Computed values

When the reaction Si2Cl6 → Si(SiCl3)Cl2* + Cl* at a full inhibitor layer of aniline (bound by aniline → C6H6N* + ½ H2; 5.4 per nm²), less one molecule per cell, on bare (111) face of copper (lateral cell area: 1.48 nm²) is calculated with r²SCAN+rVV10, the reacting Si-Cl distance at the transition state is 2.54 Å and the reacting Cl-Cu distance at the transition state is 3.24 Å. When the reaction Hf(NEtMe)4 → Hf(NEtMe)3* + NEtMe* (Hf(NEtMe)4 = tetrakis(ethylmethylamido)hafnium) at a full inhibitor layer of butanethiol (bound by BuSH → C4H9S* + ½ H2; 6.1 per nm²) on bare (110) face of tungsten (10 Pa gas pressure, 1.48 nm² cell) is calculated with transition-state theory on r²SCAN+rVV10 (remark: not checked against measurements; a surface atom is drawn up, over an unknown barrier; from a constrained structure, not a true saddle; the final products' energy is unknown; with estimated vibrations), the log10 of the net rate per site in s⁻¹, ignoring competing reactions (150 °C) is -122.5, the log10 of the net rate per site in s⁻¹, ignoring competing reactions (250 °C) is -100.4 and the log10 of the net rate per site in s⁻¹, ignoring competing reactions (350 °C) is -85.4. When the reaction O-[C3H9Si]* + InCp → O-In* + [C3H9Si]C5H5 (InCp = (cyclopentadienyl)indium) at a full inhibitor layer of (dimethylamino)trimethylsilane (bound by SiMe3(NMe2) + H* → SiC3H9* + C2H7N; 2.5 per nm²) on amorphous HfO2 film surface with an areal OH density of 6.7/nm² (lateral cell area: 1.19 nm²) is calculated with optB88-vdW//r²SCAN+rVV10 (remark: not checked against measurements; one patch of a glass that a learned potential made), the reaction energy (from the separated reactants to the adsorbed products) is 0.26 eV and the reaction energy (from the separated reactants to the separated products) is 0.75 eV. We ran r²SCAN+rVV10 on the reaction MoO2Cl2 → MoO2Cl* + Cl* at a full inhibitor layer of iodoethane (bound by EtI → C2H5* + I*; 1.7 per nm²), less one molecule per cell, on bare TiN(100) (1.78 nm² cell) (remark: an unconfirmed saddle; its electronic state is in doubt) and found that its Bader charge of the reacting Ti atom at the transition state is 1.87 e, its Bader charge of the reacting Mo atom at the transition state is 1.73 e and its Bader charge of the reacting Cl atom at the transition state is -0.69 e. When the reaction [C4H12NSi]* + Mo(MeCp)(CO)2(NO) → [C4H12NSi]Mo(MeCp)(CO)(NO)* + CO (Mo(MeCp)(CO)2(NO) = dicarbonyl(methylcyclopentadienyl)(nitrosyl)molybdenum) at a full inhibitor layer of bis(dimethylamino)dimethylsilane (bound by SiMe2(NMe2)2 + H* → SiC4H12N* + C2H7N; 2.1 per nm²), less one molecule per cell, on amorphous SiO2 film surface with an areal OH density of 4.1/nm² (10 Pa gas pressure, 1.45 nm² cell) is calculated with transition-state theory on r²SCAN+rVV10 (remark: not checked against measurements; an unconfirmed saddle; one patch of a glass that a learned potential made; the reference layer relaxed to a lower form; the slab has a lower form; with estimated vibrations), the log10 of the net rate per site in s⁻¹, ignoring competing reactions (150 °C) is -19.9, the log10 of the net rate per site in s⁻¹, ignoring competing reactions (250 °C) is -16.5 and the log10 of the net rate per site in s⁻¹, ignoring competing reactions (350 °C) is -14.2. When the reaction MoO2Cl2 → MoO2Cl2* (between the inhibitors) at a full inhibitor layer of 3-hexyne (bound by hexyne + H* → C6H11*; 2.8 per nm²), less one molecule per cell, on wurtzite CoO(0001) with 5.7 bridging OH per nm² (a model of cobalt's native oxide) (1.40 nm² cell) is calculated with rev-vdW-DF2//r²SCAN+rVV10 (remark: not checked against measurements; a lower path may exist; a surface atom is drawn up, over an unknown barrier; the reference layer relaxed to a lower form; the top may be a constrained point on the way into the layer; this method nearly closes the oxide's gap), the transition-state energy (relative to the separated reactants) is -0.14 eV and the activation barrier (from the adsorbed state) is 1.83 eV. We ran rev-vdW-DF2//r²SCAN+rVV10 on the reaction SiH2(NEt2)2 → SiH(NEt2)2* + H* (SiH2(NEt2)2 = bis(diethylamino)silane) at a full inhibitor layer of butanethiol (bound by BuSH → C4H9S* + ½ H2; 5.7 per nm²) on bare (0001) face of ruthenium (lateral cell area: 1.57 nm²) (remark: not checked against measurements; a surface atom is drawn up, over an unknown barrier; from a constrained structure, not a true saddle; the inhibitors move aside, over an unknown barrier) and found that its transition-state energy (relative to the separated reactants) is 5.67 eV and its activation barrier (from the adsorbed state) is 6.19 eV. We ran rev-vdW-DF2//r²SCAN+rVV10 on the reaction hexyne → C6H9* + H* (by C-H scission; hexyne = 3-hexyne) on model Ru native oxide: disordered RuO2 overlayer on Ru(0001), 3.8 OH per nm² (lateral cell area: 1.57 nm²) (remark: r2SCAN+rVV10 missed its lab check on barriers; its electronic state is in doubt; one patch of a glass that a learned potential made) and found that its activation barrier (from the adsorbed state) is 1.18 eV and its transition-state energy (relative to the separated reactants) is 0.18 eV. When the reaction O-H* + MoCl5 → O-MoCl4* + HCl at a full inhibitor layer of aniline (bound by aniline + OH* → C6H6N* + H2O; 3.3 per nm²) on hexagonal La2O3(0001) surface with a hydroxyl density of 10.0 OH/nm² (lateral cell area: 1.20 nm²) is calculated with HSE06-D3(BJ)//r²SCAN+rVV10 (remark: not checked against measurements; a surface atom is drawn up, over an unknown barrier; from a constrained structure, not a true saddle; the adsorbed precursor is ionized, so this holds only at about one per cell; the reference layer relaxed to a lower form; the slab has a lower form; the surface has many forms, and lower ones may exist; the true top may be higher), the activation barrier (from the adsorbed state) is 0.83 eV. We ran r²SCAN+rVV10 on the reaction Si-H* + Ru(PhEt)(Et-chd) → Si-Ru(Et-chd)(PhEt·H)* (Ru(PhEt)(Et-chd) = (1-ethyl-1,4-cyclohexadiene)(ethylbenzene)ruthenium) on 4H-SiC(0001), with one H on each top Si atom (0.98 nm² cell) (remark: not checked against measurements; on the hexagonally stacked one of this polytype's two terraces) and found that its reaction energy (from the separated reactants to the adsorbed products) is 1.74 eV. We ran transition-state theory on rev-vdW-DF2//r²SCAN+rVV10 (no better than guessing on published processes) on the initial uptake of bis(cyclopentadienyl)dimethylhafnium with no inhibitor on clean Cu(111) compared with amorphous Al2O3 with an OH density of 7.2 nm⁻² (precursor gas at 10 Pa) (remark: this method missed its lab check on sticking probabilities; first steps on ideal surfaces, not a film's selectivity; one patch of a glass that a learned potential made; the limits are for a further step that takes 1 s or no time; the slab has a lower form; this approach missed its lab check on selectivity; uptake on Cu(111) may be too high) and found that its lower limit of log10 of the uptake rate on Cu(111) over that on Al2O3 (150 °C) is -10.2, its lower limit of log10 of the uptake rate on Cu(111) over that on Al2O3 (250 °C) is -8.0, its lower limit of log10 of the uptake rate on Cu(111) over that on Al2O3 (350 °C) is -6.4, its upper limit of log10 of the uptake rate on Cu(111) over that on Al2O3 (150 °C) is -6.5 and its upper limit of log10 of the uptake rate on Cu(111) over that on Al2O3 (250 °C) is -5.3. We ran transition-state theory on HSE06-D3(BJ)//r²SCAN+rVV10 on tricarbonyl(trimethylenemethane)ruthenium adsorbed on a full inhibitor layer of 3-hexyne (bound by hexyne + H* → C6H11*; 2.7 per nm²), less one molecule per cell, on OH-terminated a-WO3 (4.1 OH/nm²) as a model for tungsten native oxide (lateral cell area: 1.46 nm²) (remark: not checked against measurements; one patch of a glass that a learned potential made; with estimated vibrations) and found that its Arrhenius activation energy of molecular desorption (250 °C) is 0.63 eV, its log10 of the rate constant of molecular desorption in s⁻¹ (150 °C) is 10.0, its log10 of the rate constant of molecular desorption in s⁻¹ (250 °C) is 11.5 and its log10 of the rate constant of molecular desorption in s⁻¹ (350 °C) is 12.4.